Q: What does DFT-r2SCAN give for the stannite CuZn2InS4(101) surface (terminated by half a layer of Cu, with S beneath)?
A: The surface formation energy is 0.6 J/m².

Task: estimate the DFT-r2SCAN result for the orthorhombic Ba2VN3(021) surface [No. 64] (Ba-terminated, with N, Ba, N, V, N and BaN2 beneath).
Answer: surface formation energy 0.9 J/m²

Q: What does DFT-r2SCAN give for the monoclinic BaRuO4(011) surface [No. 14] (O-terminated, with O and BaRu beneath)?
A: The surface formation energy is 0.3 J/m².

Task: estimate the r2SCAN+rVV10 result for the (100) surface of Ba2P7Br [P21/m] (ending in Br over Ba and 2 P).
Answer: surface formation energy 0.5 J/m²

Task: estimate the DFT-r2SCAN result for the monoclinic TiTa5C3(10-1) surface [No. 12] (TiTa2-terminated, with Ta6C6 beneath).
Answer: surface formation energy 2.9 J/m²

Task: estimate the r2SCAN+U result for the manganese aluminum oxide spinel(110) surface [No. 227] (terminated by half a layer of Al, with O beneath).
Answer: surface formation energy 2.1 J/m²

Q: What does r2SCAN+rVV10 give for the orthorhombic ScSe5(001) surface [No. 63] (Se-terminated, with Se and ScSe beneath)?
A: The surface formation energy is 0.5 J/m².

Q: What does DFT-r2SCAN give for the rhombohedral ScHfN2(10-11) surface [No. 166] (terminated by half a layer of Sc, with N beneath)?
A: The surface formation energy is 2.6 J/m².

Task: estimate the DFT-r2SCAN result for the orthorhombic Mg3Nb2O8(001) surface [No. 64] (terminated by half a layer of Mg2O2, with O, Nb, MgO4, Nb, O and Mg2O2 beneath).
Answer: surface formation energy 1.4 J/m²

Q: What does DFT-r2SCAN give for the tetragonal Sr5Co2N4(001) surface [No. 130] (terminated by 4 Sr, with 4 N beneath) (remark: The ionisation energy lies outside the usual range, so it may be wrong)?
A: The surface formation energy is 0.6 J/m².

Task: estimate the DFT-r2SCAN result for the cubic Y3InO(110) surface [No. 221] (terminated by half a layer of Y, with YInO beneath).
Answer: surface formation energy 1.2 J/m²

Q: What does r2SCAN+U give for the (010) surface of Ni3(BO3)2 [Pnnm] (ending in O over half a plane of B, 2 O and 3 Ni)?
A: The surface formation energy is 1.6 J/m².

Q: What does r2SCAN+rVV10 give for the tetragonal BaMg2Bi2(101) surface [No. 139] (Bi-terminated, with Mg beneath)?
A: The surface formation energy is 0.7 J/m².

Task: estimate the r2SCAN+rVV10 result for the orthorhombic Ba2SrSnO(121) surface [No. 74] (terminated by Ba (out of BaSr), with Sr (out of BaSr) and Ba2Sn2O2 beneath).
Answer: surface formation energy 0.9 J/m²

Task: estimate the r2SCAN+rVV10 result for the (10-1) surface of Sc6Bi5Te [C2/m] (ending in Sc6Bi5Te over Sc6Bi5Te).
Answer: surface formation energy 0.6 J/m²

Task: estimate the DFT-r2SCAN result for the monoclinic MgVN2(111) surface [No. 13] (MgVN2-terminated, with MgVN2 beneath).
Answer: surface formation energy 1.1 J/m²

Task: estimate the DFT-r2SCAN result for the monoclinic K2(OH)Br(100) surface [No. 11] (H-terminated, with Br beneath).
Answer: surface formation energy 0.2 J/m²

Task: estimate the DFT-r2SCAN result for the tetragonal Ca5Zn3(101) surface [No. 140] (terminated by half a layer of Ca, with Ca and Zn beneath).
Answer: surface formation energy 0.7 J/m²

Q: What does DFT-r2SCAN give for a (110)-oriented surface of cubic niobium(II) oxide (NbO) [No. 221] (terminated by half a layer of Nb2O2, with NbO beneath)?
A: The surface formation energy is 2.2 J/m².

Task: estimate the r2SCAN+rVV10 result for the monoclinic AsSe2(110) surface [No. 12] (As-terminated, with AsSe beneath).
Answer: surface formation energy 0.3 J/m²

Task: estimate the r2SCAN+U result for the monoclinic CuNi2(PO4)2(010) surface [No. 14] (terminated by O (out of PO2), with PO (out of PO2), Ni, O, O, Cu, O, O, Ni and PO2 beneath).
Answer: surface formation energy 1.7 J/m²

Task: estimate the DFT-r2SCAN result for the (100) surface of YbPdAl [Pnma] (ending in Yb over Al).
Answer: surface formation energy 1.3 J/m²

Q: What does DFT-r2SCAN give for the orthorhombic PbTi2O5(010) surface [No. 59] (O-terminated, with Ti, O and PbO beneath)?
A: The surface formation energy is 0.9 J/m².

Q: What does r2SCAN+rVV10 give for the orthorhombic CH3N5OZn(100) surface [No. 57] (H-terminated, with O beneath)?
A: The surface formation energy is 0.3 J/m².